formula  system  theory  distance from Cl to Ge (the 3 nearest Ge) [Å]
rutile GeO2  O-site Cl (Cl_O), net charge +1 e  r2SCAN  2.19